How well do first-principles methods describe Cs2PdBr6 (Fm-3m)?

Band gap: calculated: PBE 0.79 eV | experiment: 1.6 eV (indirect)